Computed values

compound  space group  functional  remark  volume [Å³/atom]
Bi2ClInS4  #12  MACE-MPA-0+D3(BJ) (machine-learned potential)  -  22.7
SrCu2Ge2  I4/mmm  AM05  -  18.2
Co2GeSn2  #164  SevenNet-0 (machine-learned potential)  doubtful: it relaxed to a cell whose proportions differ from the given one's by over 8%  17.0
Al4CuRh3  #123  optPBE-vdW  -  13.6